1. (10-11) NiPt surface (R-3m, No. 166), Ni termination above Pt and, on the other side, Pt termination above Ni: DFT (r2SCAN) γ_avg 2.19 J m-2, isotropic part of the mean tensile surface stress 1.7 N/m
2. Sc7Cl12 (R3), (10-10) surface, ending in Cl over Cl, Cl, Sc (out of ScCl), Cl, Sc, Cl, ScCl and Sc and, on the other side, ending in Cl over Cl, Cl (out of ScCl), Sc, Cl, Sc, Cl, Cl, Sc and Sc: DFT (r2SCAN) γ_avg 0.22 J m-2, isotropic part of the mean tensile surface stress -0.1 N/m